Task: estimate the GGA-PBEsol result for magnesium-site gold (Au_Mg) (13-fold site) in Mg₆RhAg (C2/m) (substituted fraction x = 1/24).
Answer: substitutional energy -0.38 eV

Task: estimate the GGA-PBEsol result for MgPbSnS₃ (P3m1).
Answer: Voigt–Reuss–Hill shear modulus 32.59 GPa, Hill-averaged Young's modulus 83.75 GPa, C11 100.6 GPa, C12 40.88 GPa, C13 49.88 GPa and C33 102.1 GPa

Q: What does PET-OMat-S (machine-learned potential) give for the (11-20) surface plane of In₅NP₂Sb₂ (R3m) (4.2 Å thick)?
A: The surface energy γ is 0.21 J m-2.

Q: What does SevenNet-0 (machine-learned potential) give for the (11-20) surface plane of Hf₂CSn (R3m) (6.6 Å thick)?
A: The surface energy γ is 1.72 J m-2.